Relaxed structures from a DFT study of Be on Al's site at the Al core of the 30° Shockley partial in AlSb (F-43m)

They can include metastable forms and reference structures, such as a clean host or a free molecule. Learned potentials proposed many of the starting structures, and made any amorphous part.

The defect in the dipole's cell (Al287BeSb288, charge -1), relaxed in r2SCAN:
576
Lattice="23.3494 -21.4254 1.0394 22.1577 21.4254 -0.9375 0 0 17.4789" pbc="T T T"
Sb 13.612 10.253 -0.4
Al 16.155 11.136 -0.263
Al 31.302 11.128 -0.33
Sb 18.733 6.685 -0.211
Sb 26.318 6.665 -0.178
Al 28.841 7.541 -0.238
Al 21.265 7.563 -0.176
Sb 21.232 10.238 -0.19
Sb 28.794 10.218 -0.242
Al 23.759 11.121 -0.185
Sb 16.182 13.818 -0.235
Al 18.722 14.702 -0.156
Al 26.275 14.685 -0.179
Sb 23.878 3.106 -0.091
Al 18.805 4.012 -0.139
Al 26.398 3.991 -0.117
Sb 23.756 13.798 -0.146
Sb 18.788 17.378 -0.064
Sb 26.299 17.363 -0.096
Al 24.005 0.434 0.04
Al 16.574 0.457 0.047
Al 21.327 18.284 -0.037
Sb 14.119 -0.489 0.136
Al 14.142 -3.172 0.3
Al 29.279 -3.096 0.252
Sb 31.912 -7.556 0.421
Sb 34.463 -3.903 0.414
Al 11.685 -6.874 0.5
Al 34.444 -6.604 0.523
Sb 11.712 -4.242 0.508
Sb 9.136 -7.639 0.642
Al 6.644 -3.153 0.772
Al 37.02 -3.047 0.91
Sb 6.697 -0.458 0.932
Al 4.247 0.486 1.045
Sb 44.897 -0.46 1.166
Al 42.395 0.45 1.231
Sb 4.606 3.143 1.32
Sb 37.178 -0.389 1.363
Al 7.174 4.013 1.394
Sb 7.236 6.693 1.495
Al 37.509 4.063 1.607
Sb 37.608 6.73 1.647
Sb 34.984 3.301 1.661
Al 9.788 7.552 1.701
Sb 12.441 3.075 1.826
Al 32.619 7.578 1.752
Sb 32.572 10.25 1.823
Al 12.344 11.178 1.761
Al 30.209 3.984 1.949
Sb 14.912 6.684 1.868
Sb 30.11 6.667 1.935
Sb 17.43 10.249 1.936
Al 27.537 11.107 1.95
Sb 10.437 -0.671 1.997
Al 14.97 4.007 1.953
Sb 22.531 6.671 2.017
Al 17.45 7.571 1.96
Al 25.056 7.552 2.005
Sb 25.016 10.227 1.996
Al 19.966 11.131 1.993
Sb 19.978 13.808 2.032
Sb 27.522 13.781 1.987
Al 22.507 14.698 2.05
Sb 32.751 -0.439 2.11
Sb 20.081 3.115 2.069
Sb 27.683 3.112 2.062
Al 22.606 3.998 2.082
Sb 22.559 17.375 2.142
Al 25.083 18.281 2.117
Sb 25.309 -0.455 2.219
Al 20.241 0.446 2.244
Al 27.822 0.442 2.176
Sb 17.733 -0.45 2.292
Al 12.821 0.447 2.253
Sb 20.392 -18.296 2.394
Al 22.91 -17.391 2.358
Sb 22.987 -14.715 2.441
Al 22.989 -6.687 2.448
Sb 22.931 -4.013 2.375
Al 17.877 -3.124 2.404
Al 25.454 -3.125 2.379
Al 17.954 -13.814 2.504
Al 25.514 -13.823 2.452
Sb 17.971 -11.141 2.533
Sb 25.544 -11.145 2.482
Al 20.486 -10.252 2.483
Al 28.076 -10.256 2.53
Sb 20.469 -7.577 2.466
Sb 28.073 -7.578 2.499
Al 15.418 -6.712 2.549
Sb 15.377 -4.035 2.499
Sb 30.57 -4.002 2.477
Al 33.094 -3.055 2.529
Al 30.606 -6.678 2.58
Al 10.4 -3.287 2.619
Al 35.044 0.803 2.584
Sb 33.165 -11.176 2.69
Al 12.931 -10.3 2.67
Sb 12.92 -7.634 2.71
Sb 35.715 -7.551 2.74
Al 7.876 -6.763 2.841
Sb 7.886 -4.096 2.905
Al 38.264 -6.692 2.979
Al 8.162 0.457 3.002
Sb 38.321 -4.014 3.067
Al 40.883 -3.137 3.169
Sb 3.078 -0.461 3.238
Al 0.584 0.458 3.301
Sb 41.142 -0.469 3.396
Al 38.641 0.407 3.498
Sb 8.5 3.084 3.563
Sb 38.776 3.106 3.736
Al 11.078 3.913 3.943
Al 33.898 4.159 3.939
Sb 11.074 6.618 3.917
Al 36.359 7.597 3.852
Sb 33.823 6.805 3.982
Al 13.61 7.557 4.029
Sb 13.612 10.252 3.972
Al 31.318 11.12 4.026
Al 28.847 7.556 4.117
Sb 28.801 10.231 4.124
Al 16.152 11.142 4.11
Sb 16.172 13.825 4.14
Sb 16.258 3.114 4.179
Sb 31.437 3.114 4.161
Al 18.796 4.002 4.235
Al 26.408 3.994 4.238
Sb 18.726 6.677 4.16
Sb 26.327 6.67 4.187
Al 21.26 7.56 4.195
Sb 21.233 10.236 4.179
Al 23.761 11.123 4.184
Sb 23.767 13.802 4.222
Al 18.713 14.703 4.219
Al 26.29 14.693 4.189
Al 31.531 0.423 4.318
Sb 23.889 3.11 4.272
Sb 18.769 17.379 4.319
Sb 26.341 17.375 4.27
Al 21.305 18.283 4.34
Sb 21.541 -0.452 4.417
Sb 29.028 -0.455 4.408
Al 16.409 0.449 4.445
Al 24.047 0.44 4.395
Sb 24.16 -18.288 4.537
Al 19.121 -17.402 4.591
Al 26.696 -17.385 4.552
Sb 26.777 -14.708 4.64
Al 21.721 -13.825 4.633
Sb 24.258 -7.579 4.642
Sb 19.151 -4.019 4.585
Sb 26.734 -4.02 4.588
Al 21.662 -3.124 4.551
Al 29.261 -3.115 4.628
Sb 13.88 -0.47 4.563
Sb 19.205 -14.722 4.671
Al 29.317 -13.821 4.709
Sb 21.746 -11.146 4.665
Sb 29.358 -11.138 4.728
Al 16.713 -10.261 4.729
Al 24.27 -10.255 4.663
Sb 16.696 -7.589 4.719
Al 19.207 -6.693 4.652
Al 26.787 -6.693 4.67
Al 14.099 -3.142 4.673
Sb 14.211 -11.168 4.825
Al 31.899 -10.246 4.848
Sb 31.916 -7.552 4.79
Sb 34.483 -3.902 4.778
Al 11.626 -6.703 4.876
Al 34.451 -6.604 4.889
Sb 11.591 -4.003 4.892
Sb 9.132 -7.631 5.008
Al 6.71 -3.159 5.137
Sb 6.975 -0.474 5.242
Al 35.115 0.741 5.202
Al 37.064 -3.09 5.259
Al 4.444 0.455 5.376
Sb 44.814 -0.459 5.561
Al 42.313 0.451 5.637
Sb 37.42 -0.466 5.71
Sb 4.635 3.128 5.68
Al 7.192 4.004 5.744
Sb 7.247 6.687 5.852
Al 37.599 4.079 5.953
Sb 37.624 6.742 6.022
Sb 35.107 3.25 6.117
Al 9.794 7.552 6.064
Al 12.344 11.18 6.13
Sb 12.4 3.049 6.219
Sb 14.9 6.666 6.243
Al 32.588 7.617 6.196
Sb 32.566 10.279 6.212
Al 14.948 3.982 6.332
Al 30.165 4.002 6.33
Sb 30.092 6.679 6.305
Al 17.441 7.56 6.33
Sb 17.427 10.24 6.303
Al 27.537 11.103 6.32
Sb 20.089 3.116 6.435
Sb 27.655 3.109 6.438
Al 22.614 3.998 6.447
Sb 22.534 6.671 6.385
Al 25.059 7.551 6.371
Sb 25.016 10.225 6.364
Al 19.964 11.125 6.361
Sb 19.981 13.803 6.397
Sb 27.518 13.775 6.362
Al 22.51 14.697 6.414
Sb 32.97 -0.381 6.464
Sb 22.567 17.375 6.5
Al 25.091 18.285 6.471
Sb 17.763 -0.455 6.593
Sb 25.278 -0.46 6.611
Al 20.264 0.447 6.576
Al 27.781 0.437 6.58
Al 22.895 -17.39 6.73
Sb 20.371 -18.294 6.765
Sb 22.981 -14.713 6.812
Al 25.507 -13.815 6.823
Sb 20.467 -7.575 6.842
Al 22.987 -6.689 6.822
Sb 15.38 -4.039 6.84
Sb 22.927 -4.015 6.752
Sb 30.593 -3.982 6.843
Al 17.88 -3.128 6.758
Al 25.448 -3.128 6.754
Al 12.666 0.428 6.805
Al 17.971 -13.806 6.872
Sb 17.976 -11.134 6.907
Sb 25.545 -11.137 6.852
Al 20.49 -10.249 6.857
Al 28.079 -10.248 6.902
Sb 28.082 -7.569 6.869
Al 15.425 -6.715 6.904
Al 30.618 -6.664 6.948
Al 33.126 -3.028 6.886
Al 12.935 -10.3 7.008
Sb 12.924 -7.636 7.005
Sb 33.167 -11.177 7.057
Sb 35.711 -7.549 7.113
Al 7.872 -6.777 7.218
Al 10.374 -3.283 7.194
Sb 7.865 -4.113 7.311
Al 38.258 -6.688 7.363
Sb 38.302 -4.008 7.469
Sb 3.122 -0.453 7.53
Al 40.862 -3.129 7.553
Al 0.621 0.459 7.616
Al 8.003 0.484 7.558
Sb 10.37 -0.665 7.81
Sb 41.047 -0.453 7.82
Al 38.537 0.477 7.964
Sb 8.462 3.114 7.954
Sb 38.777 3.15 8.137
Al 36.362 7.61 8.228
Al 11.055 3.929 8.325
Al 33.875 4.058 8.348
Sb 11.065 6.628 8.289
Sb 13.612 10.253 8.34
Sb 33.851 6.729 8.354
Al 13.605 7.559 8.399
Al 31.299 11.129 8.41
Sb 16.28 3.115 8.545
Sb 31.397 3.136 8.533
Sb 18.734 6.685 8.528
Al 28.834 7.547 8.501
Sb 21.233 10.238 8.549
Sb 28.793 10.221 8.498
Al 16.155 11.136 8.478
Sb 16.182 13.817 8.507
Al 31.623 0.475 8.615
Sb 23.878 3.106 8.648
Al 18.807 4.013 8.601
Al 26.397 3.993 8.621
Sb 26.315 6.667 8.561
Al 21.266 7.563 8.564
Al 23.76 11.12 8.554
Sb 23.757 13.797 8.593
Al 18.722 14.702 8.584
Al 26.276 14.685 8.56
Sb 26.299 17.362 8.643
Sb 29.109 -0.446 8.746
Sb 18.788 17.378 8.677
Al 21.326 18.284 8.703
Sb 21.493 -0.451 8.798
Al 24.007 0.434 8.779
Al 16.575 0.457 8.787
Sb 24.166 -18.289 8.897
Al 26.703 -17.388 8.908
Al 21.648 -3.123 8.923
Sb 14.119 -0.488 8.875
Al 19.135 -17.395 8.977
Sb 19.207 -14.716 9.047
Sb 26.781 -14.711 9
Al 21.724 -13.822 9.007
Sb 21.751 -11.144 9.037
Al 24.274 -10.252 9.035
Sb 24.265 -7.576 9.012
Al 19.194 -6.69 9.025
Al 26.794 -6.686 9.039
Sb 19.134 -4.014 8.957
Sb 26.745 -4.011 8.955
Al 14.142 -3.172 9.039
Al 29.275 -3.111 8.992
Al 29.322 -13.833 9.072
Sb 29.358 -11.147 9.096
Al 16.704 -10.258 9.101
Sb 16.679 -7.583 9.093
Sb 14.19 -11.142 9.197
Al 31.897 -10.251 9.217
Sb 31.911 -7.556 9.161
Al 11.686 -6.874 9.24
Sb 11.713 -4.242 9.247
Sb 34.463 -3.902 9.155
Al 34.444 -6.604 9.263
Sb 9.137 -7.638 9.382
Al 6.645 -3.156 9.512
Al 37.023 -3.053 9.652
Sb 6.697 -0.46 9.671
Al 4.248 0.485 9.784
Sb 44.893 -0.46 9.905
Al 42.39 0.449 9.972
Sb 37.182 -0.395 10.111
Sb 4.606 3.143 10.059
Al 7.174 4.013 10.133
Sb 7.236 6.693 10.234
Al 37.571 4.076 10.361
Sb 37.614 6.74 10.4
Al 9.788 7.552 10.441
Al 12.344 11.178 10.5
Sb 12.441 3.074 10.565
Sb 35.064 3.273 10.565
Sb 14.912 6.684 10.607
Al 32.596 7.606 10.555
Sb 32.569 10.27 10.573
Sb 10.437 -0.672 10.736
Al 14.97 4.006 10.692
Sb 30.098 6.674 10.679
Al 17.451 7.571 10.699
Al 25.056 7.552 10.749
Sb 17.431 10.248 10.675
Sb 25.017 10.227 10.736
Al 19.966 11.131 10.732
Al 27.537 11.107 10.693
Sb 27.523 13.781 10.727
Sb 20.083 3.116 10.809
Sb 27.662 3.108 10.811
Al 22.609 3.998 10.824
Al 30.174 3.997 10.751
Sb 22.531 6.671 10.757
Sb 19.978 13.808 10.771
Al 22.507 14.698 10.789
Sb 32.749 -0.443 10.867
Al 27.824 0.436 10.923
Sb 22.559 17.375 10.881
Al 25.083 18.281 10.856
Sb 25.309 -0.456 10.959
Sb 17.733 -0.449 11.032
Al 12.821 0.447 10.993
Al 20.242 0.447 10.984
Sb 20.387 -18.296 11.14
Al 22.907 -17.392 11.1
Sb 22.931 -4.014 11.115
Al 17.878 -3.123 11.144
Al 25.454 -3.126 11.12
Sb 22.986 -14.715 11.182
Al 17.964 -13.809 11.247
Al 25.513 -13.824 11.191
Sb 25.544 -11.146 11.222
Al 20.489 -10.25 11.224
Sb 20.47 -7.576 11.205
Sb 28.072 -7.58 11.24
Al 22.989 -6.687 11.188
Sb 15.377 -4.033 11.239
Sb 30.567 -4.005 11.22
Sb 17.974 -11.137 11.274
Al 28.076 -10.257 11.269
Al 15.419 -6.71 11.291
Al 30.605 -6.681 11.321
Al 33.094 -3.065 11.273
Sb 33.165 -11.176 11.429
Al 12.936 -10.298 11.418
Al 10.4 -3.288 11.359
Al 35.055 0.742 11.393
Sb 12.921 -7.631 11.451
Sb 35.715 -7.551 11.48
Al 7.878 -6.766 11.583
Sb 7.887 -4.099 11.646
Al 38.264 -6.691 11.721
Al 8.162 0.456 11.741
Sb 38.319 -4.013 11.813
Al 40.882 -3.137 11.91
Sb 3.079 -0.461 11.976
Al 0.584 0.458 12.04
Sb 41.142 -0.469 12.139
Al 38.642 0.408 12.248
Sb 8.5 3.084 12.302
Sb 38.776 3.106 12.509
Al 36.358 7.596 12.613
Al 11.078 3.913 12.682
Sb 11.074 6.618 12.656
Sb 33.824 6.804 12.749
Sb 13.612 10.252 12.711
Al 33.9 4.158 12.811
Al 13.61 7.557 12.768
Al 16.152 11.142 12.849
Al 31.317 11.119 12.787
Sb 16.258 3.114 12.918
Sb 31.435 3.114 12.925
Sb 18.727 6.677 12.9
Sb 26.327 6.669 12.93
Al 21.26 7.56 12.935
Al 28.846 7.556 12.877
Sb 21.233 10.236 12.918
Sb 28.801 10.231 12.867
Al 23.761 11.123 12.925
Sb 16.172 13.825 12.88
Al 26.29 14.693 12.929
Sb 23.888 3.11 13.018
Al 18.796 4.002 12.975
Al 26.408 3.994 12.999
Sb 23.768 13.802 12.961
Al 18.713 14.703 12.959
Sb 26.342 17.375 13.009
Al 24.047 0.439 13.137
Al 31.531 0.422 13.079
Sb 18.769 17.379 13.059
Al 21.306 18.283 13.079
Sb 21.541 -0.452 13.157
Sb 29.027 -0.456 13.155
Al 16.409 0.449 13.184
Sb 24.16 -18.289 13.277
Al 19.121 -17.403 13.344
Al 26.696 -17.385 13.291
Sb 19.151 -4.02 13.325
Sb 26.732 -4.02 13.328
Al 21.662 -3.124 13.291
Sb 13.88 -0.471 13.302
Sb 19.205 -14.722 13.417
Sb 26.777 -14.708 13.38
Al 21.721 -13.826 13.375
Al 29.317 -13.822 13.449
Sb 21.745 -11.147 13.407
Al 24.269 -10.256 13.403
Sb 24.257 -7.58 13.383
Al 19.206 -6.693 13.393
Al 26.786 -6.693 13.41
Al 14.098 -3.142 13.414
Al 29.259 -3.116 13.37
Sb 29.358 -11.139 13.468
Al 16.713 -10.262 13.472
Sb 16.696 -7.589 13.459
Sb 31.916 -7.553 13.53
Sb 34.481 -3.901 13.521
Sb 14.211 -11.169 13.57
Al 31.898 -10.246 13.588
Al 11.626 -6.703 13.619
Al 34.451 -6.603 13.63
Sb 11.591 -4.003 13.632
Sb 9.132 -7.632 13.754
Al 6.71 -3.159 13.876
Al 37.059 -3.078 14.001
Sb 6.975 -0.475 13.981
Al 35.11 0.807 14.013
Al 4.445 0.454 14.115
Sb 44.817 -0.46 14.3
Al 42.317 0.452 14.379
Sb 4.637 3.128 14.418
Sb 37.409 -0.454 14.458
Al 7.193 4.004 14.483
Sb 7.247 6.687 14.591
Al 37.525 4.059 14.711
Sb 37.614 6.727 14.777
Al 9.794 7.552 14.803
Al 12.344 11.181 14.87
Sb 12.4 3.049 14.958
Sb 35.031 3.278 15.028
Sb 14.899 6.666 14.982
Sb 30.101 6.673 15.049
Al 32.612 7.588 14.999
Sb 17.427 10.24 15.042
Sb 32.57 10.258 14.962
Al 14.947 3.982 15.071
Al 30.197 3.992 15.13
Sb 22.533 6.671 15.125
Al 17.441 7.56 15.069
Al 25.058 7.55 15.114
Sb 25.015 10.225 15.105
Al 19.964 11.125 15.1
Al 27.536 11.103 15.064
Sb 19.981 13.802 15.136
Sb 27.517 13.775 15.103
Sb 32.968 -0.379 15.221
Sb 20.087 3.115 15.175
Sb 27.673 3.112 15.188
Al 22.611 3.998 15.19
Al 22.51 14.697 15.154
Sb 22.567 17.374 15.239
Al 25.091 18.286 15.211
Sb 17.762 -0.456 15.333
Al 20.263 0.446 15.316
Al 27.78 0.441 15.328
Sb 25.278 -0.459 15.352
Sb 20.376 -18.294 15.511
Al 22.898 -17.39 15.472
Sb 22.927 -4.016 15.492
Al 17.879 -3.129 15.498
Al 25.448 -3.127 15.495
Al 12.666 0.428 15.545
Sb 22.982 -14.713 15.552
Al 17.957 -13.814 15.615
Al 25.508 -13.814 15.563
Sb 17.972 -11.14 15.649
Sb 25.545 -11.137 15.592
Al 20.486 -10.252 15.597
Al 28.078 -10.248 15.642
Sb 20.466 -7.578 15.582
Sb 28.082 -7.568 15.609
Al 15.423 -6.717 15.646
Al 22.986 -6.689 15.562
Sb 15.38 -4.041 15.58
Sb 30.592 -3.982 15.584
Al 33.122 -3.023 15.628
Sb 12.924 -7.639 15.746
Al 30.617 -6.663 15.688
Sb 33.167 -11.177 15.796
Al 12.931 -10.304 15.756
Sb 35.711 -7.549 15.853
Al 10.374 -3.283 15.934
Al 7.871 -6.774 15.96
Al 38.257 -6.685 16.101
Sb 7.864 -4.111 16.052
Sb 38.301 -4.004 16.207
Al 40.862 -3.127 16.292
Sb 3.124 -0.454 16.269
Al 8.002 0.485 16.297
Al 0.624 0.459 16.355
Sb 10.37 -0.664 16.55
Sb 41.053 -0.452 16.56
Al 38.545 0.485 16.704
Sb 8.462 3.115 16.693
Sb 38.77 3.157 16.876
Sb 11.065 6.628 17.029
Al 36.3 7.575 16.97
Al 11.055 3.929 17.065
Be 33.858 4.06 17.102
Sb 33.853 6.548 17.094
Al 13.605 7.559 17.138
Sb 16.279 3.115 17.284
Sb 31.561 3.199 17.268
Al 31.624 0.538 17.353
Sb 21.491 -0.453 17.538
Sb 29.121 -0.429 17.486
Sb 24.17 -18.289 17.637
Al 26.706 -17.388 17.647
Al 19.126 -17.395 17.715
Sb 26.782 -14.711 17.74
Al 21.722 -13.822 17.746
Sb 19.132 -4.018 17.696
Sb 26.75 -4.006 17.695
Al 21.646 -3.125 17.662
Sb 19.206 -14.716 17.786
Al 29.323 -13.832 17.811
Sb 21.751 -11.144 17.776
Sb 29.359 -11.147 17.835
Al 16.691 -10.272 17.841
Al 24.274 -10.251 17.774
Sb 16.675 -7.593 17.832
Sb 24.267 -7.574 17.751
Al 19.189 -6.695 17.764
Al 26.795 -6.682 17.778
Sb 14.18 -11.167 17.937
Al 31.898 -10.25 17.956
